Simulation summary

[DFT-r2SCAN] CuYMgP₂(11-20) (P3m1), 12.0 Å thin film: ionization energy = 3.90 eV